DFT results

With PBEsol on HSE06 geometries, we obtain for a V(Ti) center in rutile TiO2 (charge -1, spin 1/2, about C1 symmetry, nucleus: Ti with 6 O at 1.80 to 2.37 Å, 3.23 Å from the atom with the most spin) (remark: this charge is never the stable one; the state is in doubt) an A_iso(⁴⁷Ti) of 0.39 MHz, an anisotropic HFCC b(⁴⁷Ti) in A∥ = A_iso + 2b of -0.42 MHz, a nuclear quadrupole coupling constant CQ of ⁴⁷Ti of 26.6 MHz and a spin-up minus spin-down electron count in the atom's Voronoi cell of 0.000 electrons. With hybrid DFT (HSE06), we obtain for a Co(i) center in monoclinic HfO2 (charge-state-specific ground-state geometry) (remark: the supercell may bias an open shell's anisotropy; not checked against measurements) a gradient of formation energy against tensile biaxial strain, (001) plane, charge +1, p-type limit (EF at VBM) of -88 meV/% and a slope of defect formation energy vs. tensile strain, uniaxial stress along [100], charge +1, Fermi level at the valence band edge of -26 meV/%. With PBEsol on HSE06 geometries, we obtain for a nearest-neighbor F(C)–B(C) pair in 4H-SiC (4H polytype, charge +1, spin 1/2, on the quasi-cubic site of C and the quasi-cubic site of C, about C1 symmetry, nucleus: Si with 4 C at 1.87 to 1.89 Å, 2.91 Å from the atom with the most spin) (remark: this charge is never the stable one; the isotropic part lacks core polarization) a ²⁹Si Fermi contact term of -30.6 MHz and an axial component b of the ²⁹Si hyperfine tensor (A∥ = a + 2b) of -1.59 MHz. With HSE06 on r2SCAN geometries, we obtain for a Ga atom (neighbours O at 1.82, 1.95, 1.96, 2.01 and 2.10 Å; nearest metal Ga at 3.00 Å; 5.12 Å from the defect) at an O vacancy (charge +1; the missing O was bonded to 3 Ga; nearest metals Ga at 1.7 Å, Ga at 2.4 Å, Zn at 3.3 Å, Zn at 3.4 Å and Ga at 3.5 Å) in amorphous Ga-Zn oxide (Ga:Zn = 2:1) (remark: not checked against measurements; a learned potential made the glass; this method's Ga and In couplings were 30 to 70% too small in two measured radicals; the isotropic part lacks core polarization; this form is never the stable one in HSE06) an isotropic hyperfine coupling a_iso of gallium-69 of 17.7 MHz, a ⁶⁹Ga hyperfine tensor principal component with the smallest absolute value of 17.1 MHz, an intermediate-magnitude principal value of the ⁶⁹Ga hyperfine tensor of 17.1 MHz and a largest-magnitude principal value of the ⁶⁹Ga hyperfine tensor of 18.8 MHz.